First-principles data

Ba2SrHg2 (P4/mbm); r²SCAN+rVV10; width of the hyperbolic range of photon energy: 0.00 eV; chroma C*: 11; lightness L*: 83; redness a*: -1; yellowness b*: 11; least plasma energy over polarisations: 2.61 eV
CaMgCd4 (F-43m); r²SCAN; width of the hyperbolic range of photon energy: 0.00 eV; chroma C*: 1; lightness L*: 93; redness a*: -1; yellowness b*: 0.00; least plasma energy over polarisations: 5.80 eV
PdTe3Se2 (P-3m1); r²SCAN+rVV10; width of the hyperbolic range of photon energy: 0.00 eV; chroma C*: 5; lightness L*: 90; redness a*: 2; yellowness b*: 4; least plasma energy over polarisations: 4.79 eV
YMo2Si2C (P4/mmm); r²SCAN; width of the hyperbolic range of photon energy: 0.00 eV; chroma C*: 11; lightness L*: 79; redness a*: -2; yellowness b*: 10; least plasma energy over polarisations: 3.89 eV
Mg6HfAlB4 (P-6m2); r²SCAN; width of the hyperbolic range of photon energy: 0.00 eV; chroma C*: 5; lightness L*: 91; redness a*: 1; yellowness b*: 5; least plasma energy over polarisations: 3.04 eV
KTlGe (P42/mmc); r²SCAN+rVV10; width of the hyperbolic range of photon energy: 2.62 eV; chroma C*: 2; lightness L*: 87; redness a*: 0.00; yellowness b*: -2; least plasma energy over polarisations: 0.14 eV
Ag5HgSbO6 (P-31c); r²SCAN+rVV10; width of the hyperbolic range of photon energy: 0.00 eV; chroma C*: 1; lightness L*: 56; redness a*: -1; yellowness b*: 0.00; share of sunlight that a flat surface absorbs: 76 %
SrMgCd2 (Fm-3m); r²SCAN; width of the hyperbolic range of photon energy: 0.00 eV; chroma C*: 14; lightness L*: 86; redness a*: 0.00; yellowness b*: 14; least plasma energy over polarisations: 5.52 eV
Li2MgPb3 (P4/mmm); r²SCAN; width of the hyperbolic range of photon energy: 0.00 eV; chroma C*: 19; lightness L*: 96; redness a*: -6; yellowness b*: 18; least plasma energy over polarisations: 7.85 eV
ScIr7 (Fm-3m); r²SCAN; width of the hyperbolic range of photon energy: 0.00 eV; chroma C*: 2; lightness L*: 87; redness a*: 0.00; yellowness b*: 2; least plasma energy over polarisations: 7.38 eV
Li2NiSi (R-3m); r²SCAN; width of the hyperbolic range of photon energy: 0.00 eV; chroma C*: 15; lightness L*: 74; redness a*: 1; yellowness b*: 15; least plasma energy over polarisations: 4.24 eV
Y2Se (P-3m1); r²SCAN; width of the hyperbolic range of photon energy: 0.00 eV; chroma C*: 3; lightness L*: 67; redness a*: -3; yellowness b*: 1; least plasma energy over polarisations: 1.44 eV
Sr4NiAu (Pmc21); r²SCAN; width of the hyperbolic range of photon energy: 0.00 eV; chroma C*: 12; lightness L*: 84; redness a*: -2; yellowness b*: 11; least plasma energy over polarisations: 2.06 eV
BaZn13 (Fm-3c); r²SCAN; width of the hyperbolic range of photon energy: 0.00 eV; chroma C*: 3; lightness L*: 86; redness a*: 1; yellowness b*: -2; least plasma energy over polarisations: 3.56 eV
hafnium silicon selenide (HfSiSe) (P4/nmm); r²SCAN+rVV10; width of the hyperbolic range of photon energy: 0.00 eV; chroma C*: 3; lightness L*: 69; redness a*: -2; yellowness b*: -1; least plasma energy over polarisations: 1.48 eV
Y2PdGe3 (P6/mmm); r²SCAN; width of the hyperbolic range of photon energy: 0.00 eV; chroma C*: 3; lightness L*: 77; redness a*: 0.00; yellowness b*: 3; least plasma energy over polarisations: 3.27 eV
scandium digermanide (ScGe2) (Cmcm); r²SCAN; width of the hyperbolic range of photon energy: 0.00 eV; chroma C*: 4; lightness L*: 78; redness a*: 4; yellowness b*: 1; least plasma energy over polarisations: 4.25 eV
ScMg2Ga2Al5 (Cmmm); r²SCAN; width of the hyperbolic range of photon energy: 0.00 eV; chroma C*: 2; lightness L*: 88; redness a*: -2; yellowness b*: 1; least plasma energy over polarisations: 5.30 eV
MgCu2Al (P3m1); r²SCAN; width of the hyperbolic range of photon energy: 0.00 eV; chroma C*: 1; lightness L*: 86; redness a*: -1; yellowness b*: -1; least plasma energy over polarisations: 5.02 eV
Sb2Br9 (P-3m1); r²SCAN+rVV10; width of the hyperbolic range of photon energy: 0.31 eV; chroma C*: 13; lightness L*: 34; redness a*: 12; yellowness b*: -5; least plasma energy over polarisations: 0.75 eV
MoZn3 (Pm-3m); r²SCAN; width of the hyperbolic range of photon energy: 0.00 eV; chroma C*: 8; lightness L*: 71; redness a*: 1; yellowness b*: -8; least plasma energy over polarisations: 4.02 eV
Ba2IrSiC6 (P-6m2); r²SCAN; width of the hyperbolic range of photon energy: 0.24 eV; chroma C*: 14; lightness L*: 70; redness a*: 14; yellowness b*: 0.00; least plasma energy over polarisations: 1.35 eV
Lu2BiCl2 (P-3m1); r²SCAN+rVV10; width of the hyperbolic range of photon energy: 0.68 eV; chroma C*: 1; lightness L*: 55; redness a*: 1; yellowness b*: 1; least plasma energy over polarisations: 0.90 eV
Li15Cu8Sn6 (Fm-3m); r²SCAN; width of the hyperbolic range of photon energy: 0.00 eV; chroma C*: 17; lightness L*: 78; redness a*: -1; yellowness b*: 17; least plasma energy over polarisations: 3.92 eV